| Formula | Space group | System | Theory | Result |
|---|---|---|---|---|
| PuSi3 | P4/mmm | - | GGA-PBEsol | elastic constant C33 215.1 GPa; elastic constant C44 107.7 GPa; highest zone-centre vibration of the computed cell 314.2 cm⁻¹; largest spin moment on one atom 4.088 μB; Poisson's ratio (Hill average) 0.180; longitudinal speed of sound in a polycrystal 5.280 km/s |
| trigonal BaFeS2O8 | P-3m1 | ε_[0001] = +1.5%, uniaxial | r²SCAN | net magnetic moment 0.33 μB/atom |
| tetragonal HfIr2NiGe2 | P-4m2 | - | MS1 | density of states within about 0.2 eV of the Fermi level 0.697 states/eV per atom |
| orthorhombic Al2PSb | Fdd2 | I-4 atomic arrangement | SevenNet-0 (machine-learned potential) | volume 24.8 Å³/atom |